Simulation summary

Within DFT (LDA), a (111)-oriented SrTiO3/LaAlO3 perovskite superlattice (2 and 2 cation planes in turn, stress-free, space group P1, pseudocubic axes a ≤ b ≤ c, single domain at 0 K and fixed strain) (remark: the same calculation in r2SCAN+rVV10 missed its lab check; functionals give different space groups; the cell is polar, so this may be a frozen ferroelectric's response; omits the quantum motion that keeps real SrTiO3 non-polar) is found to have a minimum principal static relative permittivity of 39.4, an intermediate principal value of the static permittivity tensor of 41.3 and a static dielectric constant εs (largest principal component) of 42.6.
Within DFT (LDA), rutile TiO2 with 2 Ti replaced by Y and 1 by Mo in a supercell of 8 formula units (lowest-energy config. found, zero-stress cell, s.g. Imm2, ideal-rutile axes a ≤ b, monodomain, const. strain, 0 K) (remark: the same calculation in r2SCAN+rVV10 missed its lab check; the cell is polar, so this may be a frozen ferroelectric's response; undoped rutile TiO2 comes out much too soft) is found to have a minimum principal static relative permittivity of 18.3, an intermediate principal value of the static permittivity tensor of 39.0 and a static dielectric constant εs (largest principal component) of 58.5.
rutile TiO2 with 1 Zn for Ti and 1 W for Ti in 8 formula units (lowest arrangement found, stress-free, space group P1, the ideal rutile cell's axes a ≤ b, single domain at 0 K and fixed strain) was studied in DFT-PBEsol (remark: the same calculation in r2SCAN+rVV10 missed its lab check; a very soft mode makes the permittivity uncertain along one axis; functionals give different space groups; the cell is polar, so this may be a frozen ferroelectric's response; undoped rutile TiO2 comes out much too soft), where its minimum principal static relative permittivity equals 87.4, its intermediate principal value of the static permittivity tensor equals 95.5 and its static dielectric constant εs (largest principal component) equals 465.
Within r²SCAN+rVV10 with PBEsol's Born charges and ε∞, Ruddlesden-Popper Ca2HfO4 ((001) film at 0% biaxial strain, space group Pbca, the ideal Ruddlesden-Popper cell's axes a ≤ b, single domain at 0 K and fixed strain) (remark: not checked against measurements) is found to have a minimum principal static relative permittivity of 13.5, an intermediate principal value of the static permittivity tensor of 19.1 and a static dielectric constant εs (largest principal component) of 20.5.
Within r²SCAN+rVV10 with PBEsol's Born charges and ε∞, rutile-phase TiO2 with 1 substitutional Ge on the Ti sublattice per 8-formula-unit supercell ((001) epilayer, in-plane biaxial strain +2%, space group P-1, rutile prototype axes a ≤ b, monodomain, strain clamped, T = 0 K) (remark: this method missed its lab check; functionals disagree on whether it's polar; undoped rutile TiO2 comes out much too soft) is found to have a minimum principal static relative permittivity of 84.7, an intermediate principal value of the static permittivity tensor of 183 and a static dielectric constant εs (largest principal component) of 650.
Within r²SCAN+rVV10 with PBEsol's Born charges and ε∞, rutile-phase TiO2 containing 2 Sc in place of Ti and 1 vacant O site per 8 formula units (min-energy config. found, (001) film, -2% biaxial strain, SG Imm2, ideal rutile axes, a ≤ b, monodomain, 0 K, const. strain) (remark: this method missed its lab check; undoped rutile TiO2 comes out much too soft) is found to have a minimum principal static relative permittivity of 22.4, an intermediate principal value of the static permittivity tensor of 41.9 and a static dielectric constant εs (largest principal component) of 46.9.
Within r²SCAN+rVV10 with PBEsol's Born charges and ε∞, a SrO/BaO superlattice (rock salt, (110) orientation) (3 and 1 cation planes in turn, stress-free, space group Pmmm, pseudocubic axes a ≤ b, single domain at 0 K and fixed strain) (remark: not checked against measurements) is found to have a minimum principal static relative permittivity of 23.7, an intermediate principal value of the static permittivity tensor of 25.5 and a static dielectric constant εs (largest principal component) of 32.6.
perovskite SrTiO3 with 1 Zr for Ti in 4 formula units ((111) film at -2% biaxial strain, space group P1, pseudocubic axes a ≤ b ≤ c, single domain at 0 K and fixed strain) was studied in r²SCAN+rVV10 with PBEsol's Born charges and ε∞ (remark: this method missed its lab check; for one orientation of the dopants; the cell is polar, so this may be a frozen ferroelectric's response; omits the quantum motion that keeps real SrTiO3 non-polar), where its minimum principal static relative permittivity equals 55.3, its intermediate principal value of the static permittivity tensor equals 180 and its static dielectric constant εs (largest principal component) equals 332.
perovskite BaTiO3 with 1 Sc for Ti and 1 Ta for Ti in 8 formula units (lowest arrangement found, stress-free, space group Cm, pseudocubic axes a ≤ b ≤ c, single domain at 0 K and fixed strain) was studied in DFT (LDA) (remark: the same calculation in r2SCAN+rVV10 missed its lab check; the cell is polar, so this may be a frozen ferroelectric's response), where its minimum principal static relative permittivity equals 35.4, its intermediate principal value of the static permittivity tensor equals 79.5 and its static dielectric constant εs (largest principal component) equals 88.9.
TiO2 in the rutile structure ((110) film strained 50% of the way to the lattice of MoO2, space group Imma, the ideal rutile cell's axes a ≤ b, single domain at 0 K and fixed strain) was studied in r²SCAN+rVV10 with PBEsol's Born charges and ε∞ (remark: this method missed its lab check; undoped rutile TiO2 comes out much too soft), where its minimum principal static relative permittivity equals 90.4, its intermediate principal value of the static permittivity tensor equals 101 and its static dielectric constant εs (largest principal component) equals 157.
anatase TiO2 with 1 Ti replaced by Hf in a supercell of 8 formula units ((001) film at +2% biaxial strain, space group P2, the ideal anatase cell's axes a ≤ b, single domain at 0 K and fixed strain) was studied in DFT (LDA) (remark: the same calculation in r2SCAN+rVV10 missed its lab check; the cell is polar, so this may be a frozen ferroelectric's response), where its minimum principal static relative permittivity equals 26.3, its intermediate principal value of the static permittivity tensor equals 88.5 and its static dielectric constant εs (largest principal component) equals 98.9.
Within DFT-PBEsol, anatase TiO2 with 1 Sc for Ti and 1 interstitial Li in 8 formula units (lowest arrangement found, stress-free, space group P1, the ideal anatase cell's axes a ≤ b, single domain at 0 K and fixed strain) (remark: the same calculation in r2SCAN+rVV10 missed its lab check; functionals disagree over twofold along one direction; functionals give different space groups; the cell is polar, so this may be a frozen ferroelectric's response) is found to have a minimum principal static relative permittivity of 25.3, an intermediate principal value of the static permittivity tensor of 75.9 and a static dielectric constant εs (largest principal component) of 118.